{"formula": "Ag8Al", "sg": "I4/mmm, No. 139", "case": "(100) face, 17.1 Å thick film", "xc": "r2SCAN+D4", "remark": "doubtful", "density of states within about 0.2 eV of the Fermi energy [states/eV per atom]": 0.252}
{"formula": "Au2Mg4Ni", "sg": "R-3m, No. 166", "xc": "DFT-HSE06", "calculated energy gap [eV]": 0.00}
{"formula": "ZnIn8", "sg": "I4/mmm", "case": "(110) surface, 14.0 Å film", "xc": "DFT (LDA)", "work function [eV]": 4.20}
{"formula": "Au3Zr", "sg": "Pmmn, No. 59", "xc": "WC", "calculated energy gap [eV]": 0.00}